At the GGA-PBEsol level, a Cd atom occupying a Ti lattice site (site 2 of 2) in D024 TiPt3 (#194) (1 in 8) shows an electronic density of states near the Fermi level (within about 0.4 eV) of 0.480 states/eV per atom.
At the r²SCAN level, rhombohedral MgNi6Ga8 (#148) shows a length of lattice vector a of 7.036 Å and a lattice parameter c of 14.50 Å.